Computed values

InSnAs (F-43m)
functional: PET-OMat-S (machine-learned potential)
remark: without LO-TO splitting
top zone-centre optical mode: 94 cm^-1

Ba2LaFeO6 (Fm-3m)
functional: r²SCAN
remark: not the ground state
m_e*: 1.14 m_0